Simulation summary

## MoTaS$_{2}$Se$_{2}$ (space group P$\bar{6}$m2), Sb replacing Mo, (0001) biaxial strain ε$_{∥}$ = -3% (ordered-cell indexing), 1 of 4 sublattice sites
PBE+D3(BJ) results
a: 3.186 angstrom
c-axis length: 12.40 angstrom
avg. dopant–NN distance (6 neighbors): 2.523 angstrom
change in average atomic volume: -0.609 %